Crystal	System	Theory	Remark	Decadic logarithm of the barrier-crossing frequency per vacant site in s⁻¹ from the gas at 1 Torr and 250 °C	Decadic logarithm of the barrier-crossing frequency per vacant site in s⁻¹ from the gas at 1 Torr and 600 °C	log10 of the forward rate constant (s⁻¹) at 25 °C, starting from the adsorbed reactant	log10 of the forward rate constant (s⁻¹) at 250 °C, starting from the adsorbed reactant	log10 of the forward rate constant (s⁻¹) at 600 °C, starting from the adsorbed reactant
hydroxylated (101) face of α-cristobalite (SiO2) bearing 4.9 Q³ silanols per nm²	etch step (*O)3SiCl + H2O(g) → (*O)3Si(OH) + HCl(g) (H2O replacing Cl), supercell cross-section 1.63 nm²	transition-state theory on r²SCAN+rVV10	this method missed its lab check on barriers; a higher saddle may lie on the way	-1.5	-0.2	-4.7	2.5	6.3